DFT results

At the DFT (r2SCAN) level, silver zinc carbide (AgZn5C3) (space group Pmc21) (without spin polarization) shows a heat of formation of 0.01 eV per atom.